Formula & System & Functional & Remark & Result \\
\hline
O at an interstitial site in amorphous In-Ga-Zn oxide (In:Ga:Zn = 10:1:1 at. ratio) & site geometry at q = 0: peroxide, O(1)–In 2.23, 2.25 Å, O(2)–Zn 1.97 Å, O(2)–In 2.26, 2.41 Å & r2SCAN meta-GGA & a learned potential made the glass; not checked against measurements, and a related check on crystals missed; a single hole may be bound too weakly; one site in one model & transition level ε(0/−) measured down from the CBM 0.25 eV; transition level ε(−/2−) measured down from the CBM 0.31 eV; transition level ε(0/−) measured from the VBM 0.78 eV; transition level ε(−/2−) measured from the VBM 0.72 eV \\
intact O$_{2}$ molecule in the interstitial space of amorphous In–Ga–Zn oxide (In/Ga/Zn = 5/1/6) & at a site beside a void where it rests at charge 0 as a triplet O2 molecule, with O bonded to Zn at 2.41 Å, and O bonded to Zn at 2.44 Å, Zn at 2.47 Å & HSE06 (relaxed in HSE06) & a learned potential made the glass; not checked against measurements, and a related check on crystals missed; one site in one model & transition level ε(0/2−) measured down from the CBM 0.38 eV; transition level ε(0/−) measured down from the CBM 0.65 eV; transition level ε(−/2−) measured down from the CBM 0.11 eV \\
self-trapped holes (a peroxide at charge +2) in amorphous In-Zn oxide (In:Zn = 1:2) & on atoms within a few Å of an O site at the top of the valence band, originally bonded to Zn at 1.87 Å, Zn at 1.90 Å, Zn at 1.92 Å & DD-PBE0 & a learned potential made the glass; not checked against measurements, and a related check on crystals missed; a single hole may be bound too weakly; one site in one model & transition level ε(2+/+) measured down from the CBM 1.15 eV; transition level ε(+/0) measured down from the CBM 1.91 eV; transition level ε(2+/+) measured from the VBM 1.57 eV; transition level ε(+/0) measured from the VBM 0.82 eV \\
N_O in amorphous Ga-Zn oxide (Ga:Zn = 1:1) & O site originally coordinated by two Ga at 1.83 and 1.84 Å and one Zn at 1.98 Å & DD-PBE0 & a learned potential made the glass; not checked against measurements, and a related check on crystals missed; one site in one model & transition level ε(+/−) measured down from the CBM 2.57 eV; transition level ε(+/−) measured from the VBM 1.78 eV \\
Cd on B's site in free-standing monolayer h-BN & - & HSE06 hybrid DFT & the conduction band edge is a weakly bound state; such values missed their lab check & transition level ε(+/0) measured down from the CBM 5.55 eV; transition level ε(0/−) measured down from the CBM 3.43 eV \\
interstitial O in amorphous In-Ga-Zn oxide (In:Ga:Zn = 1:3:6) & at a site where it rests at charge 0 as a peroxide ion, with O bonded to Ga at 1.92 Å, Zn at 2.02 Å, and O bonded to Zn at 2.05 Å, Zn at 2.06 Å, In at 2.65 Å & r2SCAN meta-GGA & a learned potential made the glass; not checked against measurements, and a related check on crystals missed; the RPA puts such levels lower in energy; one site in one model & transition level ε(0/2−) measured down from the CBM 0.91 eV \\
O at an interstitial site in amorphous In-Ga-Zn oxide (In:Ga:Zn = 4:2:3 at. ratio) & at a site where it rests at charge 0 as a peroxide ion, with O bonded to In at 2.12 Å, In at 2.20 Å, In at 2.55 Å, and O bonded to Zn at 1.94 Å, In at 2.18 Å, Ga at 2.23 Å & r2SCAN meta-GGA & a learned potential made the glass; not checked against measurements, and a related check on crystals missed; the RPA puts such levels lower in energy; one site in one model; includes a lasting rearrangement of the glass & transition level ε(0/2−) measured down from the CBM 0.67 eV \\
interstitial O in amorphous In-Zn oxide (In:Zn = 1:5) & at a site where it rests at charge 0 as a peroxide ion, with O bonded to In at 2.13 Å, In at 2.44 Å, and O bonded to Zn at 1.97 Å, Zn at 2.07 Å, In at 2.22 Å & DD-PBE0 & a learned potential made the glass; not checked against measurements, and a related check on crystals missed; one site in one model & transition level ε(0/2−) measured down from the CBM 1.29 eV; transition level ε(0/2−) measured from the VBM 1.61 eV \\